Calculations on the reaction CO* → C* + O* on Si-terminated ZrSi2(021) (axes c < a < b) with RPBE//rev-vdW-DF2 yield an activation energy from the adsorbed reactant of 1.22 eV and a TS energy vs. gas-phase reactant of 0.52 eV.
With optB88-vdW//rev-vdW-DF2, we obtain for CH$_2$C* dissociation into CH$_2$* and C* on Ir(100) (remark: the same calculation in rev-vdW-DF2 missed its lab check) an activation energy from the adsorbed reactant of 1.45 eV.
With optB88-vdW//rev-vdW-DF2, we obtain for the reaction Ru(C6H6)(chd)* → Ru(chd)* + C6H6* on Ru(10-15) precovered with 5.9 CO per nm² (1.69 nm² cell, chd: 1,3-cyclohexadiene) (remark: the same calculation in rev-vdW-DF2 missed its lab check on clean surfaces' barriers; an adsorbate's ring lies on the surface, and has nearly left its metal; the barrier may be too high, as the path starts above the reactants' lowest state) an activation energy from the adsorbed reactant of 0.57 eV.
Calculations on the surface reaction SiBr$_2$I_ads → SiBrI_ads + Br_ads on C54-type TiSi$_2$(131) terminated by both Si and Ti atoms (axis convention a < b < c) with optB88-vdW//rev-vdW-DF2 (remark: the same calculation in rev-vdW-DF2 missed its lab check) yield an activation energy from the adsorbed reactant of 0.12 eV.